- a Ga dangling bond (backed by two As and one O) with added F near the interface of Al2O3 on Ga-terminated GaAs(001), 0.5 Å into the GaAs from interface 2, the lower cation-terminated (001) face of GaAs against Al2O3: r2SCAN (remark: one site in one model; the site was built around H, so may be tight; a lower structure may be missing; not checked against measurements) EB for F relative to F_i 8.4 Å into GaAs (EF at GaAs VBM, EB > 0 bound) 2.43 eV, binding energy of F (positive for bound) referenced to the F interstitial 8.4 Å deep in GaAs, EF at midgap of GaAs 2.43 eV, dissociation energy to interstitial F 8.4 Å inside the GaAs, Fermi level at the bottom of the GaAs conduction band 2.07 eV